Cd4 S1 Se1 Te2 (space group Cm, no. 8)
functional: LAK
effective mass of electrons: 0.12 m0